Calculated properties

Calculations on a Zn atom (neighbours O at 1.90, 1.97 and 2.03 Å; H at 1.78 Å; nearest metal Zn at 3.01 Å; 1.78 Å from the defect) at an O vacancy holding two H (charge +2; as one H on metal and a hydroxyl; the missing O was bonded to 3 In and 1 Zn; nearest metals In at 1.8 Å, Zn at 2.0 Å, In at 2.4 Å, In at 2.6 Å and Ga at 3.5 Å) in amorphous InGaZnO4 with r²SCAN ΔSCF (remark: not checked against measurements; a learned potential made the glass; includes a lasting rearrangement of the glass; without the cell's charged background, about 0.2 eV higher per unit of positive charge) yield a core-level Zn 2p binding-energy shift (relative to its element's mean in the defect-free film) of 1.30 eV. With LAK ΔSCF on r²SCAN geometries, we obtain for a Zn atom (neighbours O at 1.92, 1.97 and 1.99 Å; H at 1.79 Å; nearest metal Zn at 2.88 Å; 1.79 Å from the defect) at an O vacancy holding one H (charge +1; as H on metal; the missing O was bonded to 1 In and 2 Zn; nearest metals Zn at 1.9 Å, In at 2.1 Å, Zn at 2.4 Å, Zn at 3.0 Å and Zn at 3.0 Å) in amorphous In-Ga-Zn oxide (In:Ga:Zn = 1:3:6) (remark: not checked against measurements; a learned potential made the glass; without the cell's charged background, about 0.2 eV higher per unit of positive charge) a core-level Zn 2p binding-energy shift (relative to its element's mean in the defect-free film) of 0.50 eV. With r²SCAN ΔSCF on HSE06 geometries, we obtain for a Zn atom (bonded to 3 O at 1.90 to 1.98 Å and 1 F at 1.99 Å; bonded to the added F; 1.4 Å into the amorphous In3GaZn2O8 from the interface) at an O vacancy with added F (charge +1; 0.6 Å into the amorphous In3GaZn2O8 from the interface) in a stack of amorphous In3GaZn2O8 capped with amorphous HfO2 (remark: atoms' shifts narrowly missed their lab check; one small model of the interface; includes a wider rearrangement of the stack) a core-level Zn 2p binding-energy shift (relative to the same atom without the defect) of 0.70 eV. With HSE06 ΔSCF on r²SCAN geometries, we obtain for a Zn atom (neighbours O at 1.89, 1.99, 2.02 and 2.06 Å; nearest metal Zn at 2.90 Å) in a-In–Ga–Zn–O with cation ratio In:Ga:Zn = 3:1:2 (defect-free, quenched sample 1) (remark: not checked against measurements; a learned potential made the glass) a core-level Zn 2p binding-energy shift (relative to its element's mean in the defect-free film) of 0.20 eV. Calculations on a Zn atom (neighbours O at 1.94, 1.96 and 2.03 Å; H at 1.64 Å; nearest metal Zn at 2.79 Å; 1.64 Å from the defect) at an O vacancy holding two H (charge 0; as two H on metals; the missing O was bonded to 2 In and 2 Zn; nearest metals Zn at 1.9 Å, Zn at 2.3 Å, In at 2.4 Å, In at 2.6 Å and Zn at 2.7 Å) in amorphous In-Zn oxide (In:Zn = 1:3) with r²SCAN ΔSCF (remark: not checked against measurements; a learned potential made the glass; includes a lasting rearrangement of the glass) yield a core-level Zn 2p binding-energy shift (relative to its element's mean in the defect-free film) of 0.16 eV. Calculations on a Zn atom (with a share of the trapped electrons; neighbours O at 2.00, 2.02 and 2.07 Å; nearest metal Ga at 2.38 Å; 3.23 Å from the defect) at interstitial H (charge -1; as a hydroxyl; nearest metals Ga at 2.3 Å, Zn at 2.4 Å, Ga at 2.7 Å, Ga at 2.8 Å and Zn at 2.9 Å) in amorphous Ga-Zn oxide (Ga:Zn = 1:2) with LAK ΔSCF on r²SCAN geometries (remark: not checked against measurements; a learned potential made the glass; metals trap two of the electrons, and in HSE06 such forms are almost never as stable as charge +1; without the cell's charged background, about 0.2 eV higher per unit of positive charge) yield a core-level Zn 2p binding-energy shift (relative to its element's mean in the defect-free film) of -0.34 eV. Calculations on a Zn atom (neighbours O at 1.93, 1.94 and 2.05 Å; H at 1.66 Å; nearest metal Zn at 2.92 Å; 1.66 Å from the defect) at interstitial H (charge -1; as H on metal; nearest metals Zn at 1.7 Å, In at 2.0 Å, In at 2.6 Å, Zn at 3.0 Å and Ga at 3.1 Å) in a-In–Ga–Zn–O with cation ratio In:Ga:Zn = 5:1:6 with r²SCAN ΔSCF (remark: not checked against measurements; a learned potential made the glass; usually not the lowest form at this charge; without the cell's charged background, about 0.2 eV higher per unit of positive charge) yield a core-level Zn 2p binding-energy shift (relative to its element's mean in the defect-free film) of 0.18 eV. Calculations on the nearest metal to an H on metal at an O vacancy holding one H (charge +1) in amorphous In-Ga-Zn oxide (In:Ga:Zn = 2:1:2) with HSE06 ΔSCF on r²SCAN geometries (remark: not checked against measurements; a learned potential made the glass; without the cell's charged background, about 0.2 eV higher per unit of positive charge; some sites include a lasting rearrangement of the glass) yield a core-level Zn 2p binding-energy shift (relative to its element's mean in the defect-free film, mean over 4 sites where that is Zn) of 0.44 eV, a core-level Zn 2p binding-energy shift (relative to its element's mean in the defect-free film, lowest of 4 sites where that is Zn) of 0.04 eV and a core-level Zn 2p binding-energy shift (relative to its element's mean in the defect-free film, highest of 4 sites where that is Zn) of 0.68 eV. Calculations on a Zn atom (with a share of the trapped electrons; neighbours O at 2.02, 2.03 and 2.10 Å; nearest metal Ga at 2.52 Å; 1.68 Å from the defect) at an O vacancy (charge 0; the missing O was bonded to 1 Ga and 2 Zn; nearest metals Ga at 1.6 Å, Zn at 1.7 Å, Zn at 2.4 Å, Zn at 2.8 Å and Zn at 2.8 Å) in Ga-Zn-O in the amorphous phase (Ga:Zn at. ratio 1:5) with r²SCAN ΔSCF (remark: not checked against measurements; a learned potential made the glass) yield a core-level Zn 2p binding-energy shift (relative to its element's mean in the defect-free film) of -0.43 eV. Calculations on a Zn atom (with a share of the trapped electrons; neighbours O at 1.89, 1.92 and 2.05 Å; nearest metal Zn at 2.77 Å; 2.34 Å from the defect) at interstitial H (charge -1; as a hydroxyl; nearest metals Zn at 2.3 Å, Zn at 2.3 Å, In at 2.5 Å, Zn at 2.6 Å and Zn at 2.6 Å) in In-Zn-O in the amorphous phase (In:Zn at. ratio 1:5) with HSE06 ΔSCF on r²SCAN geometries (remark: not checked against measurements; a learned potential made the glass; it may ionize in a larger cell; metals trap two of the electrons, and in HSE06 such forms are almost never as stable as charge +1; includes a lasting rearrangement of the glass; without the cell's charged background, about 0.2 eV higher per unit of positive charge) yield a core-level Zn 2p binding-energy shift (relative to its element's mean in the defect-free film) of -0.62 eV.